DFT results

monoclinic HfO2, carbon replacing oxygen neighboring lanthanum replacing hafnium, +3 charge state, on the oxygen site with 3 hafnium neighbors between 2.04 and 2.14 Å / r2SCAN (remark: such values missed their lab check) / O 1s BE shift vs. defect-free bulk in the initial-state approximation (single atom 2.9 Å from the defect centre, 2nd highest in value of 3 environments at this distance) 0.57 eV / initial-state O 1s core-level binding-energy shift relative to the perfect crystal (single atom 2.9 Å from the defect center, highest value among 3 inequivalent sites at that distance) 3.27 eV / O 1s binding energy shift relative to defect-free bulk in the initial-state approximation (single atom 3.3 Å from the defect centre) 0.17 eV / O 1s binding energy shift relative to defect-free bulk in the initial-state approximation (single atom 3.5 Å from the defect centre) 0.86 eV / initial-state O 1s ΔBE referenced to the defect-free host (1 atom, distance to defect center 3.7 Å, algebraic minimum over 2 nonequivalent sites at that distance) 0.24 eV / initial-state ΔEB(O 1s) w.r.t. perfect crystal (one atom at r = 3.7 Å from defect center, higher-valued of 2 site types at this r) 0.69 eV